Computed values

Compound; Space group; System; Theory; Remark; Result
PtAl7 intermetallic; Fm-3m, #225; -; PBEsol; doubtful; density of electronic states g(E) within roughly 0.2 eV on either side of the Fermi level 0.424 states/eV per atom
LuCoPO; P4/nmm, #129; +0.75% biaxial strain parallel to (001); rMS-RPBEl; -; "density of electronic states g(E) within roughly 0.2 eV on either side of the Fermi level 0.218 states/eV per atom; spin polarization near the Fermi level 34.51 %; maximum atom-resolved spin moment 0.525 μ_B"